First-principles data

DFT (LDA) gives a sheet of ZrSnSeS3 a work function φ of 6.21 eV.
DFT (LDA) gives a (110)-oriented surface of AlCoCuTi (No. 25) (6.5 Å film) a work function φ of 4.63 eV.